## clean Mo(110) surface, O atom (bonded to C and Al, and to 2 Mo of the surface) of intact adsorbed AlMe2(OiPr), coverage 0.89 per nm²
PBEsol ΔSCF on r2SCAN+rVV10 geometries results
remark: not checked against measurements; at best metastable, as a reacted form is lower
core-level O 1s binding-energy shift (relative to O bonded to C and Al in gaseous AlMe2(OiPr), after adding the adsorbate-free surface's work function): 0.05 eV

## reaction HiPr-amd* → iPr-amd* + H* on Al/Co-terminated CoAl(110), HiPr-amd: N,N'-diisopropylacetamidine, iPr-amd: N,N'-diisopropylacetamidinate
harmonic transition-state theory on RPBE//rev-vdW-DF2 results
remark: the program warned about an electronic state; the reactant is unbound in this method, so this means little
log10(k_1/s⁻¹), forward step, T = 200 °C: 6.6
log10(k_1/s⁻¹), forward step, T = 300 °C: 7.8
log10(k_1/s⁻¹), forward step, T = 400 °C: 8.6

## bare wurtzite ZnO(10-10) surface, C atom (in C2H6N; bonded to 3 H and N; one of 4 alike) of the adsorbed product of the step Hf(NMe2)3* → Hf(NMe2)2* + NMe2* (earlier: Hf(NMe2)4 dissociates at its bond to NMe2), coverage 0.75 per nm²
PBEsol ΔSCF on r2SCAN+rVV10 geometries results
remark: not checked against measurements; the product may have lower forms
C 1s BE shift from C attached to 3 H and one N in TDMAHf vapor: -0.41 eV

## zinc-blende indium antimonide, Y-on-In substitution
r2SCAN+rVV10 results
QTAIM charge of the Y atom with the defect in the 0 charge state: 1.73 e

## amorphous InGaZnO4 with 6.9 OH per nm², N atom (in C6H17N2OZr; bonded to 2 C and Zr) of the adsorbed product of the step O-Zr(NEtMe)3* + H2O → O-Zr(NEtMe)2(OH)* + HNEtMe (earlier: Zr(NEtMe)4 binds at O-H and loses NEtMe as HNEtMe), coverage 0.86 per nm²
HSE06 ΔSCF on r2SCAN+rVV10 geometries results
remark: its lab check passed, but had no case like this; one small patch, and a learned potential made the glass; the surface is metastable, as it has a lower form; the product may have lower forms
binding energy E_b of the nitrogen 1s level with respect to the vacuum level of the surface without adsorbates (calibrated to one measured line): 402.66 eV

## wurtzite GaN doped with Mg on 6.25% of cation sites and charge-compensated by vacancies on 2.08% of the N sites, stress-free, one quasi-random Ga45Mg3N47 cell
GGA-PBEsol results
remark: not checked against measurements
piezoelectric coupling coefficient k_t^2: 1.9 %

## Ge on Sn's site beside a vacancy of S in free-standing monolayer 1T-SnS2
rev-vdW-DF2 results
remark: not checked against measurements
formation energy when neutral (from diamond-structure Ge, α-Sn and α-S): 1.95 eV

## m-hafnium oxide, H interstitial paired with a N-on-O substitution, on the O site with 3 Hf neighbours at a mean 2.08 Å, net spin 1 μB at charge +3 and 0 μB at charge +2, in a metastable form at charge +2
r²SCAN results
remark: one charge is never the lowest (negative U); it has rearranged away from the named sites; the pair isn't bound at some charges; from an extrapolated curve; such values missed their lab check
ΔE_rel at q = +3, initial geometry q = +2: 1.56 eV
Huang–Rhys factor S for relaxation in charge state +3 from the geometry of charge state +2: 61

## geminal-silanol-terminated α-quartz SiO2(0001) (9.7 OH nm⁻²), etch step (*O)Si(OH)3 + HF(g) → *OH + SiF(OH)3(g) (HF breaking the last Si-O back bond; once the site has reacted with 1 H2O), 1.44 nm² cell
transition-state theory on HSE06-D3(BJ)//r2SCAN+rVV10 with a ωB97M-V cluster correction results
remark: r2SCAN+rVV10 missed its lab check on barriers
log10 of the rate of passage through the TS in s⁻¹ per free site from the gas-phase reactant at 1 Torr and 25 °C: -14.2
log10 of the rate of passage through the TS in s⁻¹ per free site from the gas-phase reactant at 1 Torr and 250 °C: -7.2
log10 of the rate of passage through the TS in s⁻¹ per free site from the gas-phase reactant at 1 Torr and 600 °C: -3.4
log10 of the elementary-step rate constant in s⁻¹ from the adsorbed state at T = 25 °C: -8.2
log10 of the elementary-step rate constant in s⁻¹ from the adsorbed state at T = 250 °C: 0.4

## gaseous NbMe, name: methylniobium
B2GP-PLYP-D3(BJ)//ωB97X-D3(BJ) results
remark: not checked against measurements; a ground state's spin is unsure; spin-contaminated
EA_adiab: 0.59 eV
anion VDE: 0.58 eV

## Si(100)-(2×1), with one Cl on each dimer atom, C atom (in C2H4O; bonded to H, O and C, and to Si of the surface) of reacted MeCHO (inserted into a surface Si-Si bond), coverage 0.85 per nm²
r2SCAN ΔSCF on r2SCAN+rVV10 geometries results
remark: other products may be lower
binding energy E_b of the carbon 1s level with respect to the vacuum level of the surface without adsorbates (calibrated to one measured line): 290.93 eV

## gas-phase reaction AlH2(NEtMe) → AlH2 + NEtMe
ωB97M-V//PBE0-D3(BJ) results
remark: not checked against measurements
bond-breaking enthalpy at 298 K: 401.5 kJ/mol
Δ_rG (298 K, 1 bar): 350 kJ/mol
Δ_rG (500 K, 1 bar): 315 kJ/mol
Δ_rG (700 K, 1 bar): 282 kJ/mol